Computed values

| Formula | System | Functional | Internuclear separation of the reacting Rh–N bond in the first reactant [Å] | MBO(Rh–N) for the reacting bond in the first reactant | net charge on the Rh atom in reactant 1 by Hirshfeld partitioning [e] | Bond distance d(Si–H) (reactant 2, reacting bond) [Å] | Mayer bond order of the reacting Si-H bond in the second reactant | q$_{Hirshfeld}$(Si) at the reaction site in reactant 2 [e] |
|---|---|---|---|---|---|---|---|---|
| gas-phase ligand exchange Rh(Me-amd)(CO)2 + Si2H6 → RhH(CO)2 + CH3NC(CH3)N(CH3)SiH2SiH3 | Me-amd: N,N'-dimethylacetamidinate | ωB97X-D3(BJ) | 2.07 | 0.93 | 0.22 | 1.49 | 0.95 | 0.2 |